Calculated properties

AlNbTe2I5 (C2/m) by r2SCAN+rVV10 => modulus of elasticity in shear 7 GPa, E 18 GPa
tetragonal Nb4Ba2O7 (P4/mmm, no. 123) by r²SCAN => modulus of elasticity in shear 89 GPa, E 227 GPa
tetragonal Au4La2K (I4/mmm, no. 139) by GGA-PBEsol => modulus of elasticity in shear 17 GPa, E 43 GPa
tetragonal Zr3TeSe (I4mm, no. 107) by r2SCAN+rVV10 => modulus of elasticity in shear 48 GPa, E 116 GPa
tetragonal NbBa2O4 (I4/mmm, no. 139) by r²SCAN => modulus of elasticity in shear 55 GPa, E 143 GPa
monoclinic TaNa3O4 (C2/m, no. 12) by r²SCAN => modulus of elasticity in shear 50 GPa, E 124 GPa
tetragonal Zr6CsTe2 (I4/mmm, no. 139) by r2SCAN+rVV10 => modulus of elasticity in shear 33 GPa, E 86 GPa
monoclinic CuN2O6 (P21/c, no. 14) by r2SCAN+U+rVV10 => modulus of elasticity in shear 8 GPa, E 21 GPa
rhombohedral Ge3As2Te6 (R-3m, no. 166) by r2SCAN+rVV10 => modulus of elasticity in shear 30 GPa, E 72 GPa
cubic PbHf3B (Pm-3m, no. 221) by r²SCAN => modulus of elasticity in shear 72 GPa, E 181 GPa
orthorhombic Co7Mn3Si2 (Immm, no. 71) by r²SCAN => modulus of elasticity in shear 119 GPa, E 302 GPa
orthorhombic Al12La11O35 (Amm2, no. 38) by r²SCAN => modulus of elasticity in shear 110 GPa, E 277 GPa
tetragonal TaTi4N4 (I4/m, no. 87) by r²SCAN => modulus of elasticity in shear 160 GPa, E 401 GPa
tetragonal Ru3Y2Si3 (P4/nmm, no. 129) by r²SCAN => modulus of elasticity in shear 76 GPa, E 193 GPa
AlN (Pbam) by r²SCAN => modulus of elasticity in shear 123 GPa, E 306 GPa [measured: AlN (P63mc): shear modulus 131 GPa; AlN (hexagonal, P63mc): Young's modulus 350 GPa (ceramic)]
monoclinic WLu2O6 (P2/c, no. 13) by r²SCAN => modulus of elasticity in shear 85 GPa, E 221 GPa
Nb (Im-3m) by r²SCAN => modulus of elasticity in shear 24 GPa, E 69 GPa [measured: shear modulus 37.5 GPa (bcc, polycrystal, 298 K, commercial purity), Young's modulus 103 GPa (bcc, 298 K)]
monoclinic HgMg3B6O13 (Cm, no. 8) by r²SCAN => modulus of elasticity in shear 81 GPa, E 212 GPa
orthorhombic SnNb3Ti5O (C2221, no. 20) by GGA-PBEsol => modulus of elasticity in shear 56 GPa, E 150 GPa
Ni3ZnB2 (C2/m) by r²SCAN => modulus of elasticity in shear 95 GPa, E 248 GPa
monoclinic ordered Y5GaTe0.5S3.5 (Pm, no. 6) by GGA-PBEsol => modulus of elasticity in shear 51 GPa, E 127 GPa
tetragonal Cu2Pt19Ir3Si12 (P-42m, no. 111) by r²SCAN => modulus of elasticity in shear 77 GPa, E 207 GPa
tetragonal PtMg2O4 (P4122, no. 91) by r²SCAN => modulus of elasticity in shear 64 GPa, E 169 GPa
triclinic Ta10Mg21N30 (P-1, no. 2) by r²SCAN => modulus of elasticity in shear 139 GPa, E 330 GPa
MnCoNiGe (F-43m) by r²SCAN => modulus of elasticity in shear 85 GPa, E 219 GPa
delafossite RhCuO2 (R-3m, no. 166) by r²SCAN => modulus of elasticity in shear 49 GPa, E 134 GPa
tetragonal Hg8Cu16Si7PoTe32 (P-42m, no. 111) by r²SCAN => modulus of elasticity in shear 21 GPa, E 56 GPa
monoclinic ZrPbO4 (P2/c, no. 13) by r²SCAN => modulus of elasticity in shear 61 GPa, E 161 GPa
orthorhombic BiNaSiO5 (Pna21, no. 33) by r²SCAN => modulus of elasticity in shear 42 GPa, E 98 GPa
orthorhombic CoSb3 (Pnnm, no. 58) by r²SCAN => modulus of elasticity in shear 38 GPa, E 96 GPa [measured: CoSb3 (skutterudite, Im-3): shear modulus 60 GPa (298 K, 99% dense), Young's modulus 148 GPa (298 K, 99% dense)]
orthorhombic In3Rh5 (Cmmm, no. 65) by r²SCAN => modulus of elasticity in shear 57 GPa, E 155 GPa
orthorhombic InPb2Te2I (Cmcm, no. 63) by r²SCAN => modulus of elasticity in shear 9 GPa, E 22 GPa